* Li4ICl3 (Pm-3m): PBE (remark: doubtful: the cell and its end members may not have kept one structure) LiCl–LiI mixing energy (Fm-3m endmembers as reference) 65.85 meV atom⁻¹